Computed values

Within r2SCAN ΔSCF on r2SCAN+rVV10 geometries, a surface Ti atom (bonded to 5 O, and to I of the adsorbate; 1.6 Å below the adsorbate-free surface's top heavy atom; one of 3 alike) beside intact adsorbed HfI4 on anatase TiO2(001) hydroxylated to 4.7 terminal OH groups/nm² (coverage 0.78 per nm²) (remark: its lab check passed, but had no case like this; the real surface's full reconstruction is left out; less sure for a transition metal in a compound) is found to have a Ti 2p3/2 initial-state shift vs. the substrate line of -0.29 eV.
Within r2SCAN ΔSCF on r2SCAN+rVV10 geometries, a Ti atom (in C6H18N3Ti; bonded to 3 N, and to P of the surface) of the adsorbed product of the step Ti(NMe2)4 → Ti(NMe2)3* + NMe2* on bare, unpassivated (110) InP (coverage 0.68 per nm²) (remark: not checked against measurements; the product may have lower forms; less sure for a transition metal in a compound) is found to have an initial-state part of the Ti 2p3/2 shift (relative to Ti bonded to 4 N in gaseous Ti(NMe2)4) of 2.21 eV.